DFT results

With r²SCAN+rVV10, we obtain for the band of the umbrella of CH3 bonded to C (mixed with the wag of CH2 bonded to C and N; one mode per cell) at the reacting site after the step N-Hf(NH2)(NEtMe)2* + NH3 → N-Hf(NH2)2(NEtMe)* + HNEtMe (earlier: Hf(NEtMe)4 binds at N-H and loses NEtMe as HNEtMe, then NH3 replaces the grafted group's NEtMe with NH2, releasing HNEtMe) on β-Si3N4(0001) with 6.0 NH2 and 6.0 NH per nm² (1.5 nm² cell) (remark: the product may have lower forms) a band composition (share of the assigned motion) of 55 %. Calculations on the band of the Hf-O stretch of OH bonded to two Hf (one mode per cell) at the reacting site after the step O-MoF5* + H2O → O-MoF4(OH)* + HF (earlier: MoF6 binds at O-H and loses F as HF) on hydroxylated monoclinic HfO2(-111), with 2.3 terminal OH and 2.3 bridging OH per nm² (1.3 nm² cell) with r²SCAN+rVV10 (remark: other bonds also changed, which the equation doesn't show; the product may have lower forms; less sure, as it couples to atoms that were held) yield a band composition (share of the assigned motion) of 70 %. Calculations on the band of the antisymmetric deformation of CH3 bonded to two Ru (mixed with the umbrella of CH3 bonded to two Ru; the higher in wavenumber of 2 such; one mode per cell) at the reacting site after the step AlMe3 → AlMe2* + Me* on pristine Ru(0001) slab (1.0 nm² cell) with r²SCAN+rVV10 (remark: the product may have lower forms) yield a band composition (share of the assigned motion) of 71 %. With r²SCAN+rVV10, we obtain for the band of the torsion of OH bonded to Si (mixed with the Si-O stretch of OH bonded to Hf and Si; one mode per cell) at the reacting site after the step O-HfCl2(OH)* + H2O → O-HfCl(OH)2* + HCl (earlier: HfCl4 binds at O-H and loses Cl as HCl, then H2O replaces the grafted group's Cl with OH, releasing HCl) on SiO$_{2}$(101) (α-cristobalite, 4.9 single silanols/nm²) (1.6 nm² cell) (remark: the product may have lower forms) a band composition (share of the assigned motion) of 36 %.